Computed values

Task: estimate the PBE0-D3(BJ)//ωB97X-D3(BJ) result for the gas-phase abstraction ReF6 + SiH3 → ReF5 + SiH3F (remark: the same calculation in ωB97M-V missed its lab check on transition metals' reaction enthalpies; strong spin-orbit coupling is left out).
Answer: ΔH of reaction at 298 K -236.3 kJ/mol

Q: What does PBE0-D3(BJ) give for the gas-phase reaction GaCl2(NEtMe) → GaCl2(NHMe) + C2H4 (remark: not checked against measurements)?
A: The enthalpy change of the reaction at 298 K is 93.2 kJ/mol and the entropy of reaction, ΔS_rxn (T = 298 K, P = 1 bar) is 163 J/(mol K).

Q: What does PW6B95-D3(BJ)//ωB97X-D3(BJ) give for gas-phase ligand exchange between ScBr₃ and AlCl₃ to form ScBr₂Cl and AlBrCl₂ (remark: not checked against measurements)?
A: The ΔH of reaction at 298 K is 2.1 kJ/mol.

Task: estimate the CCSD(T)//PBE0-D3(BJ) result for the gas-phase reaction ZrCl4 + HF → ZrFCl3 + HCl (remark: not checked against measurements).
Answer: enthalpy change of the reaction at 298 K -18.1 kJ/mol

Q: What does r2SCAN-D4//PBE0-D3(BJ) give for the gas-phase reaction SnMe3(NMe2) → SnHMe3 + MeN=CH2 (remark: not checked against measurements)?
A: The enthalpy change of the reaction at 298 K is 93.2 kJ/mol.

Q: What does r2SCAN-D4//PBE0-D3(BJ) give for the gas-phase reaction P(iPr)3 → PH(iPr)2 + propene (remark: not checked against measurements)?
A: The enthalpy change of the reaction at 298 K is 88.4 kJ/mol.

Task: estimate the PBE0-D3(BJ) result for the gas-phase reaction SiCl3OCH(CH2N(CH3)2)(CH3) → CH3N(CH2)CH3 + SiCl3OCHCH3 (remark: not checked against measurements).
Answer: molar reaction enthalpy at 298 K 322.8 kJ/mol and ΔS_reaction (T = 298 K, P = 1 bar) 232 J/(mol K)

Task: estimate the rev-vdW-DF2//PBE0-D3(BJ) result for the gas-phase reaction CH3NNH → CH3 + NHN.
Answer: molar reaction enthalpy at 298 K 217.2 kJ/mol

Task: estimate the PBE0-D3(BJ)//ωB97X-D3(BJ) result for the formation of Ru(SiH₃)₂(tmm)(CO)₂ from Ru(tmm)(CO)₂ and Si₂H₆ via gas-phase oxidative addition (tmm: trimethylenemethane) (remark: the same calculation in ωB97M-V missed its lab check on transition metals' reaction enthalpies; the bond is only partly broken in the product).
Answer: ΔH of reaction at 298 K -136.0 kJ/mol

Task: estimate the ωB97M-V//ωB97X-D3(BJ) result for the gas-phase oxygen transfer Ir(EtCp) + N2O → IrO(EtCp) + N2 (remark: this method missed its lab check on transition metals' reaction enthalpies; strong spin-orbit coupling is left out).
Answer: ΔH of reaction at 298 K -480.2 kJ/mol, ΔG of reaction at 100 °C and 1 bar -471.1 kJ/mol, ΔG of reaction at 200 °C and 1 bar -468.6 kJ/mol, ΔG of reaction at 300 °C and 1 bar -466.0 kJ/mol and ΔG of reaction at 400 °C and 1 bar -463.4 kJ/mol

Task: estimate the r2SCAN-D4//ωB97X-D3(BJ) result for the gas-phase reaction Si(CH3)3(NHSi(CH3)3) + Si(OH)(OSiH3)3 → Si(OH)(CH3)3 + Si(CH3)3(NHSi(OSiH3)3) (second reactant: a molecular model of a lone silanol; surface modeled: silica) (remark: not checked against measurements).
Answer: ΔH of reaction at 298 K -9.8 kJ/mol

Task: estimate the PW6B95-D3(BJ)//ωB97X-D3(BJ) result for the protolytic elimination of HCl from MoCl₅ + CH₃OH to form Mo(CH₃O)Cl₄ in the gas phase (remark: the same calculation in ωB97M-V missed its lab check on transition metals' reaction enthalpies).
Answer: ΔH of reaction at 298 K -37.9 kJ/mol

Q: What does ωB97M(2)//PBE0-D3(BJ) give for the gas-phase reaction Al(OiPr)3 + NH3 → Al(NH2)(OiPr)2 + iPrOH (remark: not checked against measurements)?
A: The enthalpy change of the reaction at 298 K is 47.5 kJ/mol.

Task: estimate the ωB97M-V//ωB97X-D3(BJ) result for the gas-phase reaction Si(CH3)3(NHSi(CH3)3) + HOSiH2OSiH2OH → Si(CH3)3(OSiH2OSiH2OH) + Si(CH3)3(NH2) (second reactant: a molecular model of a pair of neighbouring silanols; surface modeled: silica) (remark: not checked against measurements).
Answer: ΔH of reaction at 298 K -56.6 kJ/mol, ΔG of reaction at 100 °C and 1 bar -56.8 kJ/mol, ΔG of reaction at 200 °C and 1 bar -56.8 kJ/mol, ΔG of reaction at 300 °C and 1 bar -56.8 kJ/mol and ΔG of reaction at 400 °C and 1 bar -56.7 kJ/mol

Q: What does r2SCAN+rVV10//PBE0-D3(BJ) give for the gas-phase reaction MoO2 → MoO + O (remark: not checked against measurements)?
A: The molar reaction enthalpy at 298 K is 646.6 kJ/mol.

Task: estimate the RPBE//PBE0-D3(BJ) result for the gas-phase reaction cyclo[CH(CH2CH3)CH2CH2CH2CH2] → cyclo[CH2CH2CH2CH2CH] + C2H5.
Answer: molar reaction enthalpy at 298 K 292.6 kJ/mol

Task: estimate the r2SCAN-D4//PBE0-D3(BJ) result for the gas-phase reaction CH3CH(CH3)NC(CH3)NC(CH3)CH3 → CH3CHNC(CH3)NC(CH3)CH3 + CH3 (remark: not checked against measurements).
Answer: molar reaction enthalpy at 298 K 264.7 kJ/mol

Q: What does ωB97M-V//PBE0-D3(BJ) give for the gas-phase reaction ZnMe(OiPr) → ZnHMe + Me2CO (remark: not checked against measurements)?
A: The enthalpy change of the reaction at 298 K is 86.7 kJ/mol, the Gibbs energy change on reaction at 298 K and 1 bar is 41 kJ/mol, the Gibbs energy change on reaction at 500 K and 1 bar is 9 kJ/mol and the Gibbs energy change on reaction at 700 K and 1 bar is -24 kJ/mol.

Task: estimate the PW6B95-D3(BJ)//ωB97X-D3(BJ) result for the gas-phase abstraction MoH2Cp2 + NH2 → MoHCp2 + NH3 (remark: the same calculation in ωB97M-V missed its lab check on transition metals' reaction enthalpies).
Answer: ΔH of reaction at 298 K -165.4 kJ/mol

Task: estimate the ωB97M(2)//PBE0-D3(BJ) result for the gas-phase reaction WOI2 → WOI + I (remark: not checked against measurements).
Answer: molar reaction enthalpy at 298 K 326.3 kJ/mol

Q: What does r2SCAN-D4//PBE0-D3(BJ) give for the gas-phase reaction Nb(NtBu)(NEt2)3 + SiH4 → Nb(NtBu)H(NEt2)2 + SiH3(NEt2) (remark: not checked against measurements)?
A: The enthalpy change of the reaction at 298 K is 51.4 kJ/mol.

Q: What does ωB97M(2)//PBE0-D3(BJ) give for the gas-phase reaction C6H6 → cyclo[CCCHCHCHCH] + H2 (remark: not checked against measurements)?
A: The molar reaction enthalpy at 298 K is 395.3 kJ/mol.

Task: estimate the rev-vdW-DF2//PBE0-D3(BJ) result for the gas-phase reaction Ir(MeCp)(chd) → Ir(MeCp) + chd (chd: 1,3-cyclohexadiene) (remark: not checked against measurements).
Answer: molar reaction enthalpy at 298 K 452.9 kJ/mol

Q: What does optB88-vdW//PBE0-D3(BJ) give for the gas-phase reaction CH3Br → CH3 + Br?
A: The molar reaction enthalpy at 298 K is 289.4 kJ/mol.

Task: estimate the ωB97M-V//PBE0-D3(BJ) result for the gas-phase reaction CH2CHNH2 → CH2CHNH + H.
Answer: molar reaction enthalpy at 298 K 371.4 kJ/mol

Task: estimate the PW6B95-D3(BJ)//ωB97X-D3(BJ) result for the gas-phase oxidative addition Ni(CO)3 + HCl → NiHCl(CO)3 (remark: the same calculation in ωB97M-V missed its lab check on transition metals' reaction enthalpies).
Answer: ΔH of reaction at 298 K 26.9 kJ/mol

Task: estimate the ωB97M-V//PBE0-D3(BJ) result for the gas-phase reaction ZrH4 + NH3 → ZrH3(NH2) + H2 (remark: not checked against measurements).
Answer: enthalpy change of the reaction at 298 K -127.7 kJ/mol, Gibbs energy change on reaction at 298 K and 1 bar -130 kJ/mol, Gibbs energy change on reaction at 500 K and 1 bar -132 kJ/mol and Gibbs energy change on reaction at 700 K and 1 bar -135 kJ/mol

Task: estimate the PBE0-D3(BJ)//ωB97X-D3(BJ) result for the gas-phase protolysis MoO2Cl2 + HN(CH3)2 → MoO2(N(CH3)2)Cl + HCl (remark: the same calculation in ωB97M-V missed its lab check on transition metals' reaction enthalpies).
Answer: ΔH of reaction at 298 K 8.3 kJ/mol

Q: What does r2SCAN-D4//PBE0-D3(BJ) give for the gas-phase reaction RuCp(dmpd) + H2 → RuCpH + Hdmpd (dmpd: 2,4-dimethylpentadienyl) (remark: not checked against measurements)?
A: The enthalpy change of the reaction at 298 K is 283.5 kJ/mol.

Task: estimate the CCSD(T)//PBE0-D3(BJ) result for the gas-phase reaction PI3 + NH3 → PI2(NH2) + HI (remark: not checked against measurements).
Answer: enthalpy change of the reaction at 298 K 18.0 kJ/mol

Q: What does CCSD(T)//ωB97X-D3(BJ) give for the gas-phase oxidative addition Ir(MeCp) + CH4 → IrH(MeCp)(CH3) (remark: the same calculation in ωB97M-V missed its lab check on transition metals' reaction enthalpies; strong spin-orbit coupling is left out)?
A: The ΔH of reaction at 298 K is -233.1 kJ/mol.

Task: estimate the optB88-vdW//PBE0-D3(BJ) result for the gas-phase reaction SiI3N(C(CH3)(NCH3))(CH3) → SiI2N(C(CH3)(NCH3))(CH3) + I.
Answer: molar reaction enthalpy at 298 K 248.3 kJ/mol